crystal, symmetry, case, theory, remark, result
Pt7Mn4, P-1, -, r2SCAN, not the ground state, net magnetic moment μ 1.65 Bohr magnetons per atom
Ni4ScZn, "F-43m, cubic", "(001) biaxial strain, ε = -0.75%", PBEsol+DMFT, -, maximum dynamically screened moment of a d shell in the paramagnetic state 0.098 μ_B; largest instantaneous d-shell magnetic moment 0.991 μ_B; quasiparticle mass enhancement 1/Z 1.494
Cs2Li4O6W, "P-3m1, trigonal", -, HSE06, -, volume 13.3 Å3/atom
Sc3Si4Zn4, "Immm, orthorhombic", -, r2SCAN, -, cell parameter a 3.969 Å; cell parameter along the b axis 6.547 Å; c 13.77 Å; density 4.720 g cm⁻³; average distance from each atom to its closest neighbor 2.530 Å; d_min(Zn–first shell) 2.381 Å
C10H6Cl2N2S2, "P-1, triclinic", P = 1 GPa, GW (G0W0@r2SCAN), -, computed direct band gap 4.258 eV
Ag3Au3CoIn5, "P3m1, trigonal", -, HSE06, -, enthalpy of formation -0.02 eV/atom
SSb, "P63/mmc, hexagonal", -, PET-OMat-S (machine-learned potential), -, volume 22.9 Å3/atom
BaSrSn4, P2/m, -, PBEsol, -, computed electronic band gap 0.00 eV